Calculated properties

Pd2Al3Sn (space group Pn-3m) by RPA@r2SCAN -> enthalpy of formation -0.59 eV per atom
Ti4TaAg3 (space group P4/mmm) by AM05 -> enthalpy of formation 0.04 eV per atom